Simulation summary

monoclinic HfO2, substitutional Br on the O site, O site surrounded by 3 Hf atoms averaging 2.08 Å away, m_tot(q = +2) = 1 μB, m_tot(q = +1) = 0 μB | HISS + one-dimensional multiphonon theory with HSE06 coupling (remark: it has rearranged away from the named sites; one charge is never the lowest (negative U); the host also self-traps holes; such values missed their lab check badly, and real capture can be far faster) | direct multiphonon-emission cross section for valence-band hole capture at room temperature, q = +1: 3e-17 cm²
4H-SiC, substitutional Mo on the Si site, k configuration on the Si sublattice, M(q = +2) = 0 μ_B, M(q = +1) = 1 μ_B | HISS + one-dimensional multiphonon theory with HSE06 coupling (remark: such values missed their lab check badly, and real capture can be far faster) | direct multiphonon-emission cross section for valence-band hole capture at room temperature, q = +1: 3.2e-19 cm²